compound & case & functional & remark & result \\
\hline
bare W(110) & tetrakis(dimethylamido)hafnium adsorbed on a full inhibitor layer of benzenethiol (bound by PhSH → C6H5S* + ½ H2; 2.0 per nm²), less one molecule per cell,, 1.48 nm² cell, gas at 10 Pa & transition-state theory on rev-vdW-DF2//r2SCAN+rVV10 & not checked against measurements; with estimated vibrations & log10 of the equilibrium site occupancy (fraction of sites) by the intact molecule at 250 °C, neglecting reactions -1.1 \\
bare Cu(111) & (1-ethyl-1,4-cyclohexadiene)(ethylbenzene)ruthenium adsorbed on a full inhibitor layer of aniline (bound by aniline → C6H6N* + ½ H2; 5.4 per nm²), 1.48 nm² cell, gas at 10 Pa & transition-state theory on rev-vdW-DF2//r2SCAN+rVV10 & not checked against measurements; with estimated vibrations & log10 of the equilibrium site occupancy (fraction of sites) by the intact molecule at 250 °C, neglecting reactions -10.0 \\
a-SiO2 with a surface OH coverage of 4.1 per nm² & MoO2Cl2 adsorbed on a full inhibitor layer of octylphosphonic acid (bound by OctPO3H2 + OH* → PC8H18O3* + H2O; 4.1 per nm²), less one molecule per cell,, cell footprint 1.45 nm², gas pressure set to 10 Pa & transition-state theory on rev-vdW-DF2//r2SCAN+rVV10 & not checked against measurements; one patch of a glass that a learned potential made; the reference layer relaxed to a lower form; the slab has a lower form; with estimated vibrations & log10 of the equilibrium site occupancy (fraction of sites) by the intact molecule at 400 °C, neglecting reactions -10.9 \\
a-HfO2 with a surface OH coverage of 6.7 per nm² & trichloro(cyclopentadienyl)hafnium adsorbed on a full inhibitor layer of aniline (bound by aniline + OH* → C6H6N* + H2O; 4.2 per nm²), cell footprint 1.19 nm², gas pressure set to 10 Pa & transition-state theory on HSE06-D3(BJ)//r2SCAN+rVV10 & not checked against measurements; one patch of a glass that a learned potential made; with estimated vibrations & log10 of the equilibrium site occupancy (fraction of sites) by the intact molecule at 250 °C, neglecting reactions -7.9 \\
bare ruthenium(0001) & (cyclopentadienyl)tris(dimethylamido)hafnium adsorbed on a full inhibitor layer of butyltrihydroxysilane (bound by Si(nBu)(OH)3 → SiC4H11O3* + ½ H2; 5.1 per nm²), less one molecule per cell,, cell footprint 1.57 nm², gas pressure set to 10 Pa & transition-state theory on r2SCAN+rVV10 & not checked against measurements; the reference layer relaxed to a lower form; with estimated vibrations & log10 of the equilibrium site occupancy (fraction of sites) by the intact molecule at 250 °C, neglecting reactions -9.1 \\
TiN (100), bare & tricarbonyl(cycloheptatriene)molybdenum adsorbed on a full inhibitor layer of bis(dimethylamino)dimethylsilane (bound by SiMe2(NMe2)2 → SiC4H12N* + C2H6N*; 1.1 per nm²), less one molecule per cell,, cell footprint 1.78 nm², gas pressure set to 10 Pa & transition-state theory on r2SCAN+rVV10 & not checked against measurements; with estimated vibrations & log10 of the equilibrium site occupancy (fraction of sites) by the intact molecule at 250 °C, neglecting reactions 0.0 \\
bare C54-phase TiSi2(001) & H2 adsorbed on a full inhibitor layer of trimethoxy(propyl)silane (bound by Si(nPr)(OMe)3 → SiC5H13O2* + CH3O*; 1.3 per nm²), cell footprint 1.57 nm², gas pressure set to 10 Pa & transition-state theory on rev-vdW-DF2//r2SCAN+rVV10 & r2SCAN+rVV10 missed its lab check on layers' densities and losses; the slab has a lower form & log10 of the equilibrium site occupancy (fraction of sites) by the intact molecule at 250 °C, neglecting reactions -7.1 \\
Mo native oxide, modeled as a-MoO3 with 4.1 OH/nm² & H2O adsorbed on a full inhibitor layer of bis(dimethylamino)dimethylsilane (bound by SiMe2(NMe2)2 + H* → SiC4H12N* + C2H7N; 2.0 per nm²), cell footprint 1.46 nm², gas pressure set to 10 Pa & transition-state theory on HSE06-D3(BJ)//r2SCAN+rVV10 & r2SCAN+rVV10 missed its lab check on layers' densities and losses; one patch of a glass that a learned potential made & log10 of the equilibrium site occupancy (fraction of sites) by the intact molecule at 250 °C, neglecting reactions -5.0 \\